Calculated properties

Task: estimate the mBEEF result for Cd3HgS2Se2 [Pmm2].
Answer: volume 27.6 Å³ per atom

Task: estimate the DFT (r2SCAN) result for ordered Zr0.5Ti0.5Si [P21/m].
Answer: formation energy -0.86 eV per atom